Simulation summary

Calculations on Cd substituting for Ga in GeGa2O4 in Ama2 (1 in 12) with HSE06 hybrid DFT yield an energy of substitution of 2.83 eV.
Calculations on ordered Hf0.5Ti0.5SSe in P2/m, No. 10 with rev-vdW-DF2 yield a volume per atom of 21.9 Å³ per atom.
With HSE06 hybrid DFT, we obtain for Sr2MgIr4Ge3 in P-4m2, No. 115 a mean density of states in a window of roughly ±0.4 eV centred on EF of 0.294 states/eV per atom.
With r2SCAN+SOC, we obtain for Sn replacing Sb (Sn_Sb) (next to 3 Ag) in Ba2AgAuSb2 in P-6m2, No. 187 (1 in every 8 substituted) an energy of substitution of 1.20 eV.